When an As atom (bonded to 3 Ga at 2.42 to 2.46 Å; 0.0 Å from the defect's centre; 0.7 Å into the GaAs from the interface) at an As dangling bond (backed by three Ga) (charge -1; 0.7 Å into the GaAs from the interface) in a stack of HfO2/GaAs(110) stack is calculated with r2SCAN ΔSCF on HSE06 geometries (remark: atoms' shifts narrowly missed their lab check; one small model of the interface), the core-level As 3d binding-energy shift (relative to the same atom without the defect) is -1.26 eV.
We ran PBEsol ΔSCF on r2SCAN geometries on an O–Zn defect pair (O_As–Zn_Ga) in cubic GaAs (charge 0, atom: As with 1 Zn at 2.38 Å and 3 Ga at 2.43 to 2.45 Å, 2.4 Å from the defect) (remark: such values missed their lab check; one k-point can split like atoms by about 0.3 eV) and found that its core-level As 3d binding-energy shift (relative to the perfect crystal) is -0.20 eV.
We ran HSE06 ΔSCF on an As atom (bonded to 1 H at 1.51 Å, 1 As at 2.44 Å, 1 Ga at 2.50 Å and 1 In at 2.71 Å; bonded to the added H; 1.4 Å into the In0.5Ga0.5As from the interface) at a regular As-As bond with added 2 H (charge +2; 1.1 Å into the In0.5Ga0.5As from the interface) in a stack of Al2O3 on As-terminated In0.5Ga0.5As(001) (remark: atoms' shifts narrowly missed their lab check; one small model of the interface; the alloy is an ordered stand-in; atoms move off their sites) and found that its core-level As 3d binding-energy shift (relative to the same atom without the defect) is 1.45 eV.
When an As–C defect pair (As_B–C_As) in zinc-blende BAs (charge -1, atom: As with 1 C at 2.16 Å and 3 As at 2.45 to 2.47 Å, part of the defect) is calculated with HSE06 ΔSCF on r2SCAN geometries (remark: such values missed their lab check; one k-point can split like atoms by about 0.3 eV), the core-level As 3d binding-energy shift (relative to the perfect crystal) is -0.67 eV.